According to PBEsol+DMFT, L10 NiFe has a largest local d moment surviving at long times in the paramagnet of 2.087 Bohr magnetons and a highest instantaneous on-site magnetic moment of the d electrons of 2.505 Bohr magnetons.
At the r²SCAN level, Ca3Ti5SbO12 [No. 8] (pair arrangement: intermediate) shows a unit-cell edge length a of 9.962 angstrom, a unit-cell parameter b of 9.478 angstrom, a lattice parameter c of 10.19 angstrom and a shortest Sb–Sb distance of 3.887 angstrom.
According to r²SCAN, the (110) surface of IrRhAl2 [Fm-3m] (10.5 Å film) has an average DOS within approximately ±0.2 eV of the Fermi level of 0.377 states/eV per atom.
According to r²SCAN, Ge_Sn in Ni2SnAs [No. 59] (1 in every 8 substituted) has a unit-cell edge length a of 3.746 angstrom, a unit-cell parameter b of 5.049 angstrom, a lattice parameter c of 6.438 angstrom, an average distance from the dopant site to its 6 nearest neighbors of 2.501 angstrom and a ΔV/V (per-atom volumes) of -1.206 %.